* ScTi$_7$In$_2$C$_4$P$_2$ in Aem2, #39, distant pair: PBEsol (remark: doubtful: the cell, or its vacuum, may be too small for this result) E(pair) − E(isolated defects) -0.028 eV
* Co$_8$Pt$_3$ in C2/m, #12: r2SCAN+rVV10 density of electronic states g(E) within roughly 0.4 eV on either side of the Fermi level 0.840 states/eV per atom, spin polarization near E$_F$ -70.42 %, maximum local spin moment 2.066 μ_B
* SrAl2Te4 in Cccm, neutral Al-on-Te antisite (site 2 of 2), 28-atom cell: revM06 calculated E$_{gap}$ (HOMO-LUMO) 1.879 eV, total spin magnetic moment of the cell 1 μ_B, maximum local spin moment 0.155 μ_B
* Ba$_2$MnO$_4$ (001) in I4/mmm, #139, slab thickness = 13.1 Å: r2SCAN+rVV10 (remark: not the ground state) total magnetic moment per atom 0.43 Bohr magnetons per atom
* AuHgS (001) in C2/m, #12, slab thickness = 19.4 Å: r2SCAN vacuum work function 4.85 eV
* W2RuSe4 in P-1, P substituting for Se (site 3 of 4), 1 in 16: MACE-MPA-0+D3(BJ) (machine-learned potential) energy of substitution 0.85 eV
* NiPbF$_6$ (10-10) in R-3, #148, slab thickness = 6.0 Å: r2SCAN maximum local spin moment 1.745 μ_B
* Sc$_3$RhGaAl$_2$Sn$_2$, (010)-cut slab, t$_{film}$ ≈ 12 Å, surface ∥ parent {10-10}_hex: HSE06 vacuum work function 3.77 eV